Simulation summary

r2SCAN+D3(BJ)-ATM+SOC predicts that a neutral Sb antisite on the Ga site (site 2 of 2) in tetragonal AlGaSb₂ (#115) (48-atom cell, from the pure elements) (remark: doubtful: it includes the strain energy of another functional's geometry) has a defect formation energy of 2.12 eV.
hybrid DFT (HSE06) gives the neutral H interstitial in trigonal NbTaN (#164) (24-atom cell, from the pure elements) (remark: doubtful: it includes the strain energy of another functional's geometry) a defect formation energy of 0.23 eV.